Q: What does r²SCAN+rVV10 give for COS on Ru(0001)-(1×1)-H with H in fcc hollow sites (coverage 0.99 per nm², intact) (remark: partly dissociated, with a bond stretched by over 18%; at best metastable, as a reacted form is lower in r2SCAN+rVV10)?
A: The shortest bond length between an S atom of the adsorbate and an Ru atom of the surface is 2.38 angstrom, the shortest bond length between an C atom of the adsorbate and an Ru atom of the surface is 2.04 angstrom, the largest S-C bond length change, adsorbed minus free molecule is 0.283 angstrom and the largest C-O bond length change, adsorbed minus free molecule is 0.025 angstrom.

Q: What does r²SCAN+rVV10 give for BuSH adsorbed on bare RuAl(110) (coverage 1.00 per nm², intact) (remark: at best metastable, as a reacted form is lower in r2SCAN+rVV10)?
A: The shortest bond length between an S atom of the adsorbate and an Ru atom of the surface is 2.29 angstrom, the largest S-C bond length change, adsorbed minus free molecule is 0.030 angstrom, the largest C-H bond length change, adsorbed minus free molecule is 0.024 angstrom and the largest S-H bond length change, adsorbed minus free molecule is 0.019 angstrom.